Computed values

1. monoclinic CuNb2O6 [P21/c], at 300 K: r2SCAN wavenumber below which modes carry 50% of the heat in a polycrystal with 100 nm grains 76 cm⁻¹, wavenumber below which modes carry 90% of the heat in a polycrystal with 100 nm grains 259 cm⁻¹
2. CaPo [Fm-3m]: r2SCAN and r2SCAN+rVV10 ε(0) 12
3. Pt2AlCrO8 [Immm]: r2SCAN Cr a-axis RMS displacement at 298 K 0.050 Å, rms displacement u_rms of Cr along [010] at T = 298 K 0.054 Å, Cr c-axis RMS displacement at 298 K 0.053 Å, O a-axis RMS displacement at 298 K 0.058 Å, rms displacement u_rms of O along [010] at T = 298 K 0.074 Å, O c-axis RMS displacement at 298 K 0.065 Å
4. zircon-type ytterbium orthovanadate, at 600 K: r2SCAN a-axis lattice thermal conductivity of a single 100 nm grain 2.1 W/(m·K), intragrain lattice thermal conductivity along b for a grain size of 100 nm 2.1 W/(m·K), lattice contribution to the thermal conductivity along c within one grain of size 100 nm 2.8 W/(m·K)
5. HfZrGa [Fmmm], at 300 K: r2SCAN (remark: metallic, and in good metals electrons carry most of the heat; the lattice part leaves out scattering by electrons, so may be too high) lattice thermal conductivity 7.9 W/(m·K), isotopically pure lattice thermal conductivity 8.2 W/(m·K), lattice thermal conductivity including grain-boundary scattering (100 nm grains) 5.3 W/(m·K), thermal diffusivity of the lattice 4.0 mm²/s, C_V 1.99 MJ/(m³ K), heat-capacity-weighted anharmonic phonon linewidth as a percentage of frequency 0.67
6. paramontroseite VO2 [Pnma], at 600 K: r2SCAN+U 100 × F_cubic/F_harmonic at classical thermal displacements 20, percentage of the inverse lifetime of heat-carrying phonons due to four-phonon collisions 10, coherence contribution to lattice thermal conductivity in percent 12
7. Ca2Pt3O8 [R-3m], holes: r2SCAN+SOC (remark: The undoped crystal's own electrons and holes change the coefficient by 10 μV/K or more up to 10¹⁸ per cm³ at 900 K, and the second set's often at heavier doping and lower temperature too. Those values hang on the gap, and on giving electrons and holes the same relaxation time. r2SCAN usually makes a gap too narrow. HSE06 gives these bands a gap of 2.98 eV) Seebeck coefficient (1e+18 cm⁻³ doping, 300 K) 647 μV/K, Seebeck coefficient (1e+19 cm⁻³ doping, 300 K) 449 μV/K, Seebeck coefficient (1e+20 cm⁻³ doping, 300 K) 255 μV/K, Seebeck coefficient (1e+21 cm⁻³ doping, 300 K) 91 μV/K
8. CaIr2Ge2 [I4/mmm], electrons: r2SCAN+SOC (remark: The undoped crystal's own electrons and holes change the coefficient by 10 μV/K or more up to 10²¹ per cm³ at 300 K, up to 10²¹ at 600 K and up to 10²¹ at 900 K, and the second set's often at heavier doping and lower temperature too. Those values hang on the overlap, and on giving electrons and holes the same relaxation time) Seebeck coefficient (1e+18 cm⁻³ doping, 300 K) -1 μV/K, Seebeck coefficient (1e+19 cm⁻³ doping, 300 K) -1 μV/K, Seebeck coefficient (1e+20 cm⁻³ doping, 300 K) -1 μV/K, Seebeck coefficient (1e+21 cm⁻³ doping, 300 K) -1 μV/K